formula	system	method	remark	scatter (1σ) of the core-level O 1s binding-energy shift (over 24 sites) [eV]
low-density amorphous InGaZnO<sub>4</sub> (5.24 g/cm³)	O atom (of those within 4 Å) whose 1s level changes most at an O vacancy holding one H (charge -1; with two electrons trapped on metals)	r²SCAN ΔSCF	not checked against measurements; a learned potential made the glass; some sites may ionize in a larger cell; some sites include a lasting rearrangement of the glass; most sites are probably less stable than at charge +1	0.40